| formula | space group | case | functional | electron affinity [eV] |
|---|---|---|---|---|
| rhombohedral sodium manganese chloride (Na2Mn3Cl8) | R-3m | (10-11) surface, top layer a half layer of Cl, then Mn, from the bulk band edges | HSE | 2.73 |
| orthorhombic Al2B3O8H(100) surface | Pnma | top layer H (out of O3H), then O, 2 Al, 2 O, 3 O (out of O3H) and 2 O, from the bulk band edges | HSE | 0.92 |
| tetragonal intermetallic Ti2Pd2InBi(211) surface | I-42d | top layer a half layer of TiIn, then Pd and TiIn, from the bulk band edges | r²SCAN | 3.89 |
| orthorhombic VAg3Se2S2(110) surface | Cmm2 | top layer a half layer of Ag, then Se, from the bulk band edges | HSE | 3.02 |
| rhombohedral silver indium sulfide (AgInS2) | R-3m | (10-11) surface, top layer a half layer of Ag, then S, from the bulk band edges | HSE | 5.17 |
| rhombohedral ordered Sn0.5Ge0.5Te(10-14) surface | R-3m | top layer SnGeTe2, then SnGeTe2, from the bulk band edges | HSE | 3.70 |
| Cs2NaYCl6 | Fm-3m | (100) surface, ending in half a plane of Cs2Cl2 over NaYCl4, from the bulk band edges | HSE | 0.54 |
| monoclinic barium tantalum nitride (Ba2TaN3) | C2/c | (001) surface, top layer N, then Ba, from the bulk band edges | HSE | 1.38 |
| cubic magnesium ruthenium hydride (Mg2RuH6) | Fm-3m | (110) surface, top layer a half layer of H, then Mg2RuH2, from the bulk band edges | HSE | 2.56 |
| monoclinic calcium aluminum phosphide (Ca3Al2P4) | C2/c | (110) surface, top layer AlP, then Ca, from the bulk band edges | r²SCAN | 2.56 |
| monoclinic Ca4SiN4(100) surface | P2_1/c | top layer Ca, then N, from the bulk band edges | HSE | 0.63 |
| monoclinic CdCu2SiSe3S(11-2) surface | Cm | top layer Se, then Si, from the bulk band edges | r²SCAN | 4.27 |
| orthorhombic CaGaO4B(010) surface | Ccc2 | top layer O, then Ca, from the bulk band edges | HSE | 1.44 |
| hexagonal CrSi2(10-11) surface | - | top layer a half layer of Si, then Si, from the bulk band edges | r²SCAN | 4.21 |
| Li2CdSiS4 | Pmn21 | (120) surface, ending in Li over S, Cd, half a plane of S and S, from the bulk band edges | r²SCAN | 2.91 |
| triclinic C2H6K3O8P(1-10) surface | P-1 | top layer H (out of HO), then a half layer of H2O2, O (out of HO), H (out of HO), K, a half layer of H2O2, KH, O (out of HO) and O, from the bulk band edges | HSE | -0.29 |